crystal, space group, functional, result
LuBiSe2, No. 166, r2SCAN+rVV10, heat of formation -1.3 eV atom⁻¹
Ag2GaTe3 (13-3), No. 9, r2SCAN+rVV10, surface formation energy 0.4 J m-2